{"formula": "monoclinic SnGeTeSe", "sg": "Cm", "xc": "PBE", "alloy formation enthalpy from the Cm parent compounds SnGeTe2 and SnGeSe2 [meV per atom]": 10.31}